With harmonic transition-state theory on RPBE//rev-vdW-DF2, we obtain for the elementary reaction Ta(NH$_2$)I* + H* → Ta(NH$_2$)* + HI* on ε-TaN(10$\bar{1}$1) with N termination (remark: only an estimate, as no saddle converged) a log10 of the forward rate constant in s⁻¹ at 200 °C, per site at unit coverages of -15.1, a log10 of the forward rate constant in s⁻¹ at 300 °C, per site at unit coverages of -10.0, a log10 of the forward rate constant in s⁻¹ at 400 °C, per site at unit coverages of -6.4 and a base-10 logarithm of the per-site reverse rate constant in s⁻¹ at 300 °C and unit coverages of 13.1. Calculations on the removal of one surface atom as WO3(g) on tungsten (110) surface, bare before adsorption, with 10.6 × 10¹⁴ O atoms/cm² adsorbed (0.85 nm² cell) with rev-vdW-DF2//r²SCAN+rVV10 (remark: not checked against measurements; an upper bound) yield a removal energy of the most easily removed site found, with surface species providing any ligands of 10.29 eV. With PBEsol ΔSCF on r²SCAN+rVV10 geometries, we obtain for a surface Al atom (bonded to 3 O, and to O of the adsorbate; 0.4 Å above the adsorbate-free surface's top heavy atom) beside reacted acetylacetone (enol) (split into C5H7O2 (on Al) and H (on O)) on pristine α-Al$_2$O$_3$(0001) (coverage 0.73 per nm²) (remark: other products may be lower) an aluminum 2p3/2 core-electron binding energy shift (ΔCEBE) from the same level in the substrate of 0.01 eV. Calculations on an In atom (neighbours O at 2.11, 2.16, 2.18, 2.20, 2.24 and 2.28 Å; nearest metal Ga at 2.95 Å; 4.35 Å from the defect) at an O vacancy (charge +1; the missing O was bonded to 3 Ga; nearest metals Ga at 1.8 Å, Ga at 2.3 Å, Ga at 2.7 Å, Ga at 2.9 Å and Ga at 3.0 Å) in a-In-Ga-O (cation ratio In:Ga = 1:2) with LAK on r²SCAN geometries (remark: a learned potential made the glass; it may ionize in a larger cell; this form is never the stable one in HSE06) yield a s-like net spin within the atom's PAW radius of 0.003 electrons, a p-electron spin moment of the atom within its PAW sphere of 0.000 electrons and a d-orbital spin population in the atom's PAW sphere of 0.000 electrons. Calculations on monolayer puckered SnS (free-standing) containing Ge_Sn with dielectric-dependent range-separated hybrid r²SCAN yield a ground-state charge for electron chemical potential at midgap of 0.00 e, a stable charge state, max. of 2 e and a smallest stable q (signed) of 0.00 e. Calculations on an O atom (bonded to 1 In, 2 Ga and 1 Zn; 3.17 Å from the defect) at an O vacancy holding one H (charge +1; as H on metal; the missing O was bonded to 1 Ga and 3 Zn; nearest metals Zn at 1.7 Å, Zn at 1.9 Å, Zn at 2.2 Å, Ga at 2.9 Å and Zn at 2.9 Å) in amorphous In-Ga-Zn-O (In:Ga:Zn = 1:3:6) with LAK on r²SCAN geometries (remark: such values missed their lab check; a learned potential made the glass) yield a nuclear quadrupole coupling constant C_Q of ¹⁷O of 3.44 MHz. Calculations on the gas-phase ion-pair formation e⁻ + MgH(vinyl) → Mg(vinyl)⁺ + H⁻ + e⁻ with PBE0-D3(BJ)//ωB97X-D3(BJ) (remark: not checked against measurements) yield a 0 K thermochemical threshold energy of 8.96 eV. Calculations on the etch step (*Si)2(*SiH)Si(OH) + HCl(g) → (*Si)2(*SiH)SiCl + H2O(g) (HCl replacing OH) on Si(100)-(2×1):H,OH in which every dimer carries one OH and one H and every OH sits on the same side of the row (1.18 nm² cell) with transition-state theory on HSE06-D3(BJ)//r²SCAN+rVV10 (remark: r2SCAN+rVV10 missed its lab check on barriers) yield a log10 of the rate in s⁻¹ at which a free site reacts over the barrier with the gas at 1 Torr, 25 °C of -1.2, a log10 of the rate in s⁻¹ at which a free site reacts over the barrier with the gas at 1 Torr, 250 °C of 0.2, a log10 of the rate in s⁻¹ at which a free site reacts over the barrier with the gas at 1 Torr, 600 °C of 1.0, a log10 k (k in s⁻¹) at 25 °C, starting from the adsorbed state of 0.9, a log10 k (k in s⁻¹) at 250 °C, starting from the adsorbed state of 5.8 and a log10 k (k in s⁻¹) at 600 °C, starting from the adsorbed state of 8.4. With harmonic transition-state theory on RPBE//rev-vdW-DF2, we obtain for the reaction CH2CH* → CH2C* + H* on Ni/Si-terminated NiSi(010) (axes b < a < c) (remark: the barrier may be too low, as DFT didn't follow the whole path) a log10 of the forward rate constant in s⁻¹ at 200 °C of 3.5, a log10 of the forward rate constant in s⁻¹ at 300 °C of 5.2, a log10 of the forward rate constant in s⁻¹ at 400 °C of 6.4 and a base-10 logarithm of the per-site reverse rate constant in s⁻¹ at 300 °C and unit coverages of 4.0. With B3LYP-D4/C-PCM with no outer waters, we obtain for [Cr(NH$_3$)$_3$(OH)(H$_2$O)$_2$]²⁺(aq) (octahedral, quartet) a r(O–H) for the most positive H of 0.972 Å, a zero-point vibrational energy of 471.4 kJ/mol and a coordination number of Cr of 6. Calculations on the gas-phase dissociative ionization e⁻ + HfEt(NMe2) → HfEt + NMe2⁺ + 2 e⁻ with CCSD(T)//ωB97X-D3(BJ) (remark: not checked against measurements; the spin-orbit correction may lower a closed shell slightly too much; a ground state's spin is unsure; the ion is taken intact, though it has a lower isomer) yield a 0 K thermochemical threshold energy of 13.07 eV. With ωB97M-V//ωB97X-D3(BJ), we obtain for the gas-phase dissociative ionization e⁻ + Mg(SiH3)Cl → MgCl⁺ + SiH3 + 2 e⁻ (remark: not checked against measurements) a 0 K thermochemical threshold energy of 10.25 eV. Calculations on a missing silicon atom in sinoite (Si$_2$N$_2$O) (charge -3, spin 1/2, about C1 symmetry, nucleus: Si with 2 O at 1.67 Å and 2 N at 1.67 to 1.74 Å, part of the defect, 1.67 Å from the atom with the most spin) with r²SCAN on HSE06 geometries yield a net spin within the atom's Voronoi cell of 0.007 electrons. Calculations on Al(CH$_3$CH(CH$_2$)CH$_3$)3* on Al-terminated Al$_3$Ti(110) with detailed balance with unit sticking on r²SCAN+rVV10//rev-vdW-DF2 (remark: the same calculation in rev-vdW-DF2 missed its lab check on binding energies) yield a log10(k$_{des}$/s⁻¹) at 200 °C of 7.6, a log10(k$_{des}$/s⁻¹) at 300 °C of 9.6 and a log10(k$_{des}$/s⁻¹) at 400 °C of 10.9. Calculations on the etch reaction NiO(s) + 2 H(Me2amd)(g) → Ni(Me2amd)2(g) + H2O(g) (Me2amd = N,N'-dimethylacetamidinate) of crystalline NiO (Fm-3m) with RPBE//r²SCAN+rVV10 (remark: only r2SCAN+rVV10 has a lab check's verdict) yield an energy of the overall reaction per atom removed of 0.14 eV. With ωB97M-V//ωB97X-D3(BJ), we obtain for gaseous SnS (name: tin monosulfide) a ground-state multiplicity of 1. Calculations on the sodium interstitial in c-BAs (charge +1) with DFT (r2SCAN) yield an isotropic on-site force constant of Na of 16.1 eV/Å². With RPBE//rev-vdW-DF2, we obtain for the bond scission of adsorbed SiI$_2$N(CH$_3$)$_2$ that gives N(CH$_3$)$_2$* and SiI$_2$* on the Si-terminated (110) surface of Mo$_3$Si (remark: not checked against measurements) a reaction energy at infinite separation of the adsorbed species of 0.49 eV. With optB88-vdW//rev-vdW-DF2, we obtain for HCOOH on Rh(211) (remark: the same calculation in rev-vdW-DF2 missed its lab check on binding energies) a Gibbs free energy change on adsorption (harmonic) at 200 °C and 10 Pa of 0.15 eV, a Gibbs free energy change on adsorption (harmonic) at 300 °C and 10 Pa of 0.39 eV and a Gibbs free energy change on adsorption (harmonic) at 400 °C and 10 Pa of 0.63 eV. Calculations on a free-standing (111) film of 5 cation layers cut from monoclinic (P21/c) ZrO2 (with 1 × (O replaced by 2 Cl) on each face per 49 Å² cell) with one-shot HSE06 on r²SCAN+rVV10 orbitals and geometries (remark: not checked against measurements) yield a surface energy σ (mean of both faces, relative to the crystal and free HCl and H2O at 0 K) of 0.79 J/m2, a formation energy relative to bulk monoclinic P21/c and gas-phase HCl and H$_2$O at 0 K of 245.0 meV per cation, a ΔE$_{rxn}$ per O exchanged for 2 Cl (clean-slab reference, HCl consumed, H$_2$O formed, negative if favored) of -1.382 eV and a shift in bulk-based ionization potential from the bare-slab value (averaged over both surfaces) of 1.19 eV. Calculations on the reaction 6 AlH3(N(CH3)3)(g) + 4 Ti(CH3)Cl3(g) → TiAl2(s) + 3 TiCl4(g) + 4 AlH2(CH3)(g) + 6 N(CH3)3(g) + 5 H2(g) with CCSD(T) with measured sublimation enthalpies and rev-vdW-DF2's formation energy of the solid yield a Δ$_r$H(298 K) of 2.96 eV. With r²SCAN+rVV10, we obtain for hcp Zn (P6$_3$/mmc, no. 194) a change in equilibrium volume relative to rev-vdW-DF2 of -5.5 %. Calculations on gaseous MoEt5 with ωB97M-V//PBE0-D3(BJ) yield a spin multiplicity of the ground state of 2. With PBE0-D3(BJ) on r²SCAN+rVV10 geometries, we obtain for one HF molecule in a-SiOCN containing 11 at.% H (Si$_{40}$O$_{40}$N$_{18}$C$_{10}$H$_{14}$ cell) (at one cell's bottleneck, centred 2.55 Å from the nearest atom of the undisturbed glass, closest contact H to O 2.33 Å) (remark: not checked against measurements; the glass is a bond-switching model; for the intact gas, which may also react with the glass) an energy barrier for permeation from the gas phase to the highest saddle point on the most favourable path through the glass of -0.32 eV and a bottleneck energy of the easiest diffusion path through the glass, relative to the most stable site of 0.36 eV.